amorphous SiO2 with 4.1 OH per nm², band of the scissor of CH2 bonded to C and N (mixed with the antisymmetric deformation of CH3 bonded to C; one mode per cell) at the reacting site after the step O-H* + SiMe3(NEt2) → O-SiMe2(NEt2)* + CH4, 1.5 nm² cell by r²SCAN+rVV10 (remark: one small patch, and a learned potential made the glass; the product may have lower forms) → fraction of the band's vibrational character from the assigned motion 61 %